Simulation summary

Calculations on ZnAl2GeN4 (space group Pmn21, No. 31) with r2SCAN+rVV10, quasi-harmonic to first order yield an α_V/3 at room temperature (r2SCAN) of 3.8 ppm/K, an average linear thermal expansion coefficient from 300 to 1000 K calculated with r2SCAN of 5.4 ppm/K, a r2SCAN Grüneisen parameter γ at room temperature of 0.89, a r2SCAN thermal pressure coefficient at room temperature of 2.21 MPa/K, an axial thermal expansivity along a at room temperature from r²SCAN of 4.5 ppm/K and a linear thermal expansion coefficient along the b axis at room temperature (r2SCAN) of 3.6 ppm/K.